| crystal | symmetry | functional | volume [Å³/atom] |
|---|---|---|---|
| hexagonal InBiO2 | P63/mmc, no. 194 | r²SCAN+SOC | 16.9 |